Within r²SCAN, a neutral Nb antisite on the Ta site (site 2 of 4) in WNbTa4P6 [Imm2, no. 44] (36-atom supercell) is found to have a mean outward shift of the defect site's first shell of neighbours of 0.004 Å and a largest shift of a host atom of 0.004 Å. Within PET-OMAD-S (machine-learned potential), a neutral S interstitial in Ge7S3SeTe3 [P1, no. 1] (70-atom supercell, referenced to the pure elements) (remark: doubtful) is found to have a formation energy of 0.35 eV. Within MACE-MPA-0 (machine-learned potential), Mn2Ti3Zr [P4/mmm, no. 123] is found to have an elastic constant C44 of 42.91 GPa and a Poisson's ratio (Hill average) of 0.340. The (110) surface of Ir5CuAl4 [P4/mmm] (4.2 Å film) was studied in r2SCAN+rVV10, where its density of states within about 0.2 eV of the Fermi level equals 0.729 states/eV per atom. Within HSE06, the (100) face of AlTa4Si [I422, no. 97] (9.3 Å thick) is found to have a theoretical band gap of 0.00 eV. Within HSE06, the (11-20) surface of RuRhCoAl [P3m1] (8.2 Å film) is found to have a net magnetic moment of 0.98 μB/atom. Within PBEsol, Ca-site La (site 1 of 2) in Al3Ca2Si4 [P21, no. 4] (substituted fraction x = 1/8) is found to have a lattice constant a of 5.657 Å, a lattice constant b of 7.904 Å, a lattice constant c of 7.912 Å, a mean distance from the doped site to its 18 nearest neighbours of 3.323 Å and a change in volume per atom of 0.491 %. A neutral H interstitial defect in OsLiCl6 [C2/m, no. 12] (32-atom supercell) was studied in r2SCAN+rVV10, where its largest shift of a host atom equals 0.342 Å.